Calculated properties

* interstitial O near the a-HfO$_{2}$/a-In$_{2}$O$_{3}$ interface, d = 6.8 Å from interface 1 into a-In$_{2}$O$_{3}$, first shell: 1 In / 2 O (charge +2), 4 In (charge -2): HISS (remark: one site in one model; the defect moves or rebonds away from this site; its depth differs with its charge; the same calculation in HSE06 missed its lab check) transition level above valence band of amorphous In2O3 (+2/0) 1.91 eV